DFT results

r2SCAN+rVV10 run on MgSnS2 in P4/nmm, P = 4 GPa finished: unit-cell edge length a = 4.829 Å, cell parameter along the c axis = 7.594 Å, volumetric mass density = 3.885 g/cm³, mean distance to the closest neighbouring atom = 2.559 Å, shortest Mg–neighbor distance in the first coordination shell = 2.442 Å, longest Mg–neighbour distance in the first coordination sphere = 2.442 Å
DFT (PBE) run on silica in C2, +1.5% (001) biaxial strain finished: unit-cell edge length a = 7.779 Å, unit-cell edge length b = 12.25 Å, cell parameter along the c axis = 4.933 Å, volumetric mass density = 1.865 g/cm³, mean distance to the closest neighbouring atom = 1.632 Å, shortest Si–neighbor distance in the first coordination shell = 1.622 Å [observed: unstrained SiO2 (amorphous, fused silica): density 2.21 g/cm³ (298 K)]
r2SCAN+rVV10 run on Ge4Se3Te in Pm, -3% biaxial strain in the (001) plane finished: unit-cell edge length a = 4.448 Å, unit-cell edge length b = 3.773 Å, volumetric mass density = 5.737 g/cm³, mean distance to the closest neighbouring atom = 2.565 Å, shortest Ge–neighbor distance in the first coordination shell = 2.533 Å
DFT (PBE) run on CsP4F13 in I-4 finished: unit-cell edge length a = 9.936 Å, cell parameter along the c axis = 6.889 Å, volumetric mass density = 2.460 g/cm³, mean distance to the closest neighbouring atom = 1.756 Å, shortest P–neighbor distance in the first coordination shell = 1.610 Å, longest P–neighbour distance in the first coordination sphere = 1.646 Å
r2SCAN+rVV10 run on ordered Mo0.75W0.25Te2 in Imm2 finished: unit-cell edge length a = 3.547 Å, unit-cell edge length b = 28.42 Å, cell parameter along the c axis = 6.143 Å, volumetric mass density = 8.007 g/cm³, mean distance to the closest neighbouring atom = 2.724 Å, shortest Te–neighbor distance in the first coordination shell = 2.723 Å
DFT (PBE) run on Ca5Fe17Ge8 in Amm2 finished: unit-cell edge length a = 4.054 Å, unit-cell edge length b = 26.04 Å, cell parameter along the c axis = 9.088 Å
DFT (PBEsol) run on Ta3VO10 in Pm, P = 5 GPa finished: unit-cell edge length a = 3.849 Å, unit-cell edge length b = 3.758 Å, cell parameter along the c axis = 12.62 Å, volumetric mass density = 6.857 g/cm³, mean distance to the closest neighbouring atom = 1.852 Å, shortest V–neighbor distance in the first coordination shell = 1.607 Å
DFT (PBE) run on MnFe3Co2Ni2 in Fmmm, +2% biaxial strain in the (001) plane finished: unit-cell edge length a = 6.288 Å, unit-cell edge length b = 7.929 Å, cell parameter along the c axis = 7.681 Å, volumetric mass density = 7.939 g/cm³, mean distance to the closest neighbouring atom = 2.482 Å, shortest Ni–neighbor distance in the first coordination shell = 2.482 Å
DFT (PBE) run on ScHf3 in P63/mmc, -1.6% uniaxial strain along [0001] finished: unit-cell edge length a = 6.463 Å, cell parameter along the c axis = 4.965 Å, volumetric mass density = 10.73 g/cm³, mean distance to the closest neighbouring atom = 3.105 Å, shortest Sc–neighbor distance in the first coordination shell = 3.106 Å, longest Sc–neighbour distance in the first coordination sphere = 3.232 Å
PBE+U run on YPbCo3O7 in Cm finished: unit-cell edge length a = 11.13 Å, unit-cell edge length b = 11.39 Å, cell parameter along the c axis = 5.308 Å, β (conventional cell) = 90.40 °
DFT (PBEsol) run on MgZn2O3 in Cm finished: unit-cell edge length a = 11.77 Å, unit-cell edge length b = 3.261 Å, cell parameter along the c axis = 7.652 Å, volumetric mass density = 4.740 g/cm³, mean distance to the closest neighbouring atom = 1.968 Å, β (conventional cell) = 104.4 °
DFT (PBEsol) run on CoAl7 in Pmmm finished: unit-cell edge length a = 2.805 Å, unit-cell edge length b = 3.792 Å, cell parameter along the c axis = 11.07 Å, volumetric mass density = 3.494 g/cm³, mean distance to the closest neighbouring atom = 2.629 Å, shortest Al–neighbor distance in the first coordination shell = 2.463 Å
DFT (r2SCAN) run on ordered In0.5Ga0.5As in P3m1, +0.8% (0001) biaxial strain finished: unit-cell edge length a = 4.184 Å, cell parameter along the c axis = 13.68 Å, volumetric mass density = 5.354 g/cm³, mean distance to the closest neighbouring atom = 2.526 Å, shortest In–neighbor distance in the first coordination shell = 2.601 Å, longest In–neighbour distance in the first coordination sphere = 2.650 Å
DFT (PBE) run on LiNbO3-type magnesium metasilicate, +2.4% (0001) biaxial strain finished: unit-cell edge length a = 4.994 Å, cell parameter along the c axis = 12.41 Å, volumetric mass density = 3.730 g/cm³, mean distance to the closest neighbouring atom = 1.844 Å, shortest O–neighbor distance in the first coordination shell = 1.789 Å, longest O–neighbour distance in the first coordination sphere = 2.174 Å [observed: unstrained MgSiO3 (phase not stated): density 3.192 g/cm³ (298 K, monoclinic crystals)]
DFT (PBEsol) run on ordered Hf0.5Zr0.5O2 in I4_1/a, +4.5% (001) biaxial strain finished: unit-cell edge length a = 5.275 Å, volumetric mass density = 7.841 g/cm³, mean distance to the closest neighbouring atom = 2.084 Å
DFT (PBE) run on FePtNi6 in P4/mmm finished: unit-cell edge length a = 3.608 Å, cell parameter along the c axis = 7.170 Å, volumetric mass density = 10.73 g/cm³, mean distance to the closest neighbouring atom = 2.505 Å, shortest Fe–neighbor distance in the first coordination shell = 2.489 Å, longest Fe–neighbour distance in the first coordination sphere = 2.552 Å
DFT (PBE) run on Ni3Pb2Si3P6 in I-43m finished: unit-cell edge length a = 9.952 Å
DFT (PBEsol) run on TiVO4 in I4_1md finished: unit-cell edge length a = 6.444 Å, cell parameter along the c axis = 5.803 Å, volumetric mass density = 4.488 g/cm³, mean distance to the closest neighbouring atom = 1.855 Å
DFT (PBE) run on Ta3W2C5 in I4/mmm, -1.6% (001) biaxial strain finished: unit-cell edge length a = 3.086 Å, cell parameter along the c axis = 22.38 Å, volumetric mass density = 15.12 g/cm³, mean distance to the closest neighbouring atom = 2.183 Å, shortest W–neighbor distance in the first coordination shell = 2.183 Å, longest W–neighbour distance in the first coordination sphere = 2.260 Å
DFT (PBEsol) run on Si4Ge2CSn in P3m1, ordered, space group P3m1, 31% unlike pairs finished: unit-cell edge length a = 3.774 Å, cell parameter along the c axis = 12.75 Å, volumetric mass density = 4.099 g/cm³, mean distance to the closest neighbouring atom = 2.290 Å
DFT (PBE) run on pyrargyrite (silver thioantimonite), P = 2 GPa finished: unit-cell edge length a = 10.78 Å, cell parameter along the c axis = 9.208 Å, volumetric mass density = 5.825 g/cm³, mean distance to the closest neighbouring atom = 2.437 Å, shortest S–neighbor distance in the first coordination shell = 2.426 Å, longest S–neighbour distance in the first coordination sphere = 2.501 Å [observed: Ag3SbS3 (R3c) at ambient pressure: a = 11.09, c = 8.76 Å; Ag3SbS3 (pyrargyrite, R3c) at ambient pressure: density 5.8 g/cm³ (specific gravity)]
DFT (r2SCAN) run on Sb8Se3Te in P3m1, -1.2% biaxial strain in the (0001) plane finished: unit-cell edge length a = 4.111 Å, cell parameter along the c axis = 24.31 Å, volumetric mass density = 6.246 g/cm³, mean distance to the closest neighbouring atom = 2.890 Å, shortest Te–neighbor distance in the first coordination shell = 3.011 Å, longest Te–neighbour distance in the first coordination sphere = 3.732 Å
DFT (PBEsol) run on ordered Si0.5Ge0.5 in Iba2, +3.6% (001) biaxial strain finished: unit-cell edge length a = 7.013 Å, unit-cell edge length b = 7.014 Å, cell parameter along the c axis = 6.640 Å, volumetric mass density = 4.096 g/cm³, mean distance to the closest neighbouring atom = 2.415 Å, longest Si–neighbour distance in the first coordination sphere = 2.479 Å
DFT (r2SCAN) run on Ta3TiSi8 in C222, under uniaxial strain of +2.4% in the [010] direction finished: unit-cell edge length a = 8.299 Å, unit-cell edge length b = 8.824 Å, cell parameter along the c axis = 4.749 Å, volumetric mass density = 7.787 g/cm³, mean distance to the closest neighbouring atom = 2.565 Å, shortest Si–neighbor distance in the first coordination shell = 2.488 Å
DFT (PBEsol) run on CdZnAsCl in R3m, P = 1 GPa finished: unit-cell edge length a = 4.111 Å, cell parameter along the c axis = 20.27 Å, volumetric mass density = 4.839 g/cm³, mean distance to the closest neighbouring atom = 2.489 Å
DFT (PBE) run on ordered Hf0.5Zr0.5SiO4 in I-4m2 finished: unit-cell edge length a = 6.661 Å, cell parameter along the c axis = 6.019 Å, volumetric mass density = 5.644 g/cm³, mean distance to the closest neighbouring atom = 1.723 Å
DFT (r2SCAN) run on Al3B5N8 in Cm, under uniaxial strain of +2% in the [100] direction finished: unit-cell edge length a = 9.868 Å, unit-cell edge length b = 5.489 Å, cell parameter along the c axis = 4.827 Å, volumetric mass density = 3.362 g/cm³, mean distance to the closest neighbouring atom = 1.643 Å, shortest B–neighbor distance in the first coordination shell = 1.567 Å
DFT (PBEsol) run on Si6C in R3m, -0.75% uniaxial strain along [11-20] finished: unit-cell edge length a = 3.622 Å, cell parameter along the c axis = 63.45 Å, volumetric mass density = 2.508 g/cm³, mean distance to the closest neighbouring atom = 2.153 Å, shortest Si–neighbor distance in the first coordination shell = 1.910 Å, longest Si–neighbour distance in the first coordination sphere = 2.341 Å
DFT (PBEsol) run on Zn3Al2Ge3N8 in Cmm2, +1.5% (001) biaxial strain finished: unit-cell edge length a = 6.463 Å, unit-cell edge length b = 6.466 Å, cell parameter along the c axis = 8.726 Å, volumetric mass density = 5.283 g/cm³, mean distance to the closest neighbouring atom = 1.866 Å, shortest Al–neighbor distance in the first coordination shell = 1.801 Å
DFT (PBEsol) run on TaWO5 in Amm2, +4.5% biaxial strain in the (100) plane finished: unit-cell edge length a = 3.788 Å, unit-cell edge length b = 3.991 Å, cell parameter along the c axis = 13.51 Å, volumetric mass density = 7.232 g/cm³, mean distance to the closest neighbouring atom = 1.929 Å, shortest O–neighbor distance in the first coordination shell = 1.843 Å
DFT (PBEsol) run on cubic perovskite lead metastannate in Pm-3m, P = 5 GPa finished: unit-cell edge length a = 4.034 Å, volumetric mass density = 9.460 g/cm³, mean distance to the closest neighbouring atom = 2.184 Å, Sn-site bond length averaged over the 6 nearest neighbours = 2.017 Å [observed: PbSnO3 (phase not stated) at ambient pressure: density 8.1 g/cm³]
DFT (PBEsol) run on Pb2HfRuO6 in Fm-3m finished: unit-cell edge length a = 8.023 Å, volumetric mass density = 10.16 g/cm³, mean distance to the closest neighbouring atom = 2.146 Å, shortest Ru–neighbor distance in the first coordination shell = 1.962 Å, longest Ru–neighbour distance in the first coordination sphere = 1.962 Å